Calculated properties

## Ag4CuZn5 (P4/mmm)
vdW-DF3-opt2 results
density of states N(E) averaged over approximately E_F ± 0.2 eV: 0.255 states/eV per atom

## Zr2RhAu6 (C2/m)
TASK results
density of states N(E) averaged over approximately E_F ± 0.2 eV: 0.371 states/eV per atom

## BaCu2In (R-3m), V(Cu) (q = 0) center, simulation box of 32 atoms
r2SCAN meta-GGA results
density of states N(E) averaged over approximately E_F ± 0.4 eV: 0.528 states/eV per atom

## Fe3Co5(11-20) (P3m1), t_film = 6.1 Å
r2SCAN meta-GGA results
surface energy: 2.12 J/m²

## VSnS4 (P2/c)
rVV10 results
mean interlayer distance: 5.708 angstrom

## BeCdO2(110) (I-42d), t_film = 6.5 Å
DFT (PBEsol) results
surface energy: 1.03 J/m²

## ScPt5Si (P4/mmm)
r2SCAN meta-GGA results
lattice parameter along the a axis: 3.954 angstrom
lattice constant c: 7.028 angstrom

## α-yttrium fluorosulfide(100), t_film = 20.5 Å
HSE06 hybrid DFT results
theoretical bandgap energy: 2.46 eV

## Mg3Y3CuZn2(10-10) (P-62m), t_film = 6.4 Å
HSE06 hybrid DFT results
E_vac − E_F: 2.98 eV

## Ta3Pd (Pm-3n), Pd(Ta) (q = 0) center, simulation box of 32 atoms
vdW-DF-cx results
density of states N(E) averaged over approximately E_F ± 0.4 eV: 0.917 states/eV per atom

## Mn2GeI6 (P-31m)
PBEsol+DMFT results
remark: not the ground state
largest persistent d-electron local moment in the paramagnet: 4.876 μB
maximum instantaneous local moment of a d shell: 4.888 μB

## MgHgZn2S4 (I-42m), Sb(S) center, 1 out of 16
optB88-vdW results
remark: doubtful
total magnetization of the cell: 0.321 μB
largest on-site spin moment: 0.150 μB